Computed values

[r2SCAN+rVV10] MgMnFeS3 (Pnma): computed E_gap = 0.88 eV
[r²SCAN] Sc₆CuGaC₂ (Fm3̄m): crystal density = 3.97 g cm⁻³, decomposition energy (negative if stable) = 76 meV atom⁻¹, cohesive energy per atom = 5.16 eV atom⁻¹, density of states at the Fermi energy = 0.87 per eV per atom
[r²SCAN] MoIrAl₃ (R3̄m): average volume per atom = 15.4 A^3/atom
[r²SCAN] K₂CuMn₂(SH)S₃ (Aem2): shear elastic modulus = 15 GPa, tensile modulus = 39 GPa